Calculated properties

compound	symmetry	method	DOS within ~0.2 eV of EF [states/eV per atom]
cubic LaCu4Pd	F-43m, #216	HISS	0.512